DFT results

cubic Co6Ta2B [Fm-3m] by PBEsol+SOC -> mean density of states in a window of roughly ±0.2 eV centred on EF 0.668 states/eV per atom, maximum spin magnetic moment on a single atom 0.159 Bohr magnetons, maximum magnitude of the site-projected orbital moment 0.006 Bohr magnetons
In3GaSe3S [Pm], sheet, 1 layer by r2SCAN+D4 (remark: doubtful) -> ionization energy 6.13 eV
KLi2AgI4 [Aem2] by DFT-PBEsol -> orientationally averaged electronic relative permittivity εr,∞ 3.429, direction-averaged n(0) 1.852
tetragonal SnSi5C6 [P-4m2] by PBE0 -> calculated width of the largest electronic gap close to EF 2.646 eV, calculated HOMO-LUMO gap 2.646 eV
hexagonal AlHf4C3 [P63/mmc], neutral Hf interstitial, 48-atom supercell by DFT-r2SCAN -> mean density of states in a window of roughly ±0.4 eV centred on EF 0.215 states/eV per atom
1T-TiSe2, Si on the Ti site, 1 in every 9 substituted by r2SCAN+rVV10 -> mean density of states in a window of roughly ±0.4 eV centred on EF 0.265 states/eV per atom
cubic ZnPdRhMg (110) [F-43m], 6.4-Å-thick slab by MVS -> calculated VBM–CBM gap 0.00 eV
tetragonal Ni5V4 [I4/mmm], Zn on the Ni site (next to 8 Ni and 4 V), 1 in every 15 substituted by DFT-HSE06 -> mean density of states in a window of roughly ±0.4 eV centred on EF 0.671 states/eV per atom
Cd2ZnSeTe2 [Cm] by DFT-PBEsol -> bulk modulus 48 GPa
monoclinic SnGeSeS [Pc] by r2SCAN+rVV10 -> mass density 5.183 g/cm³, average nearest-neighbor distance ⟨dNN⟩ 2.509 Å, a 7.729 Å, unit-cell edge length b 4.536 Å, unit-cell parameter c 11.05 Å, conventional unit cell angle β 90.97 degrees
CrMoCN [P-3m1] by DFT-r2SCAN -> mean density of states in a window of roughly ±0.4 eV centred on EF 0.384 states/eV per atom
Mg3NbCo8 [P3m1], neutral Nb-on-Co antisite (site 4 of 4), 36-atom cell, from the pure elements by DFT-PBEsol -> formation energy 0.89 eV